| crystal | case | theory | remark | result |
|---|---|---|---|---|
| wurtzite AlN | substitutional silver impurity at the aluminum site, charge -1, spin 1/2, about C3v symmetry, nucleus: N with 3 Al at 1.86 to 1.87 Å and 1 Ag at 2.14 Å, with the most spin | DD-PBE0 on HSE06 geometries | - | ¹⁴N isotropic hyperfine coupling constant 20.9 MHz; ¹⁴N anisotropic hyperfine constant b (A∥ = a + 2b) 18.7 MHz; ¹⁴N quadrupole coupling constant e²qQ/h 3.47 MHz; Voronoi spin population of the atom 0.370 electrons |
| diamond (C) | substitutional magnesium atom next to a substitutional nitrogen atom, charge 0, spin 1/2, about Cs symmetry, nucleus: N with 3 C at 1.48 Å and 1 Mg at 1.80 Å, part of the defect, 3.04 Å from the atom with the most spin | r2SCAN on HSE06 geometries | in a test radical the isotropic part was over 25% off the all-electron value | ¹⁴N isotropic hyperfine coupling constant -1.45 MHz; ¹⁴N anisotropic hyperfine constant b (A∥ = a + 2b) 0.13 MHz |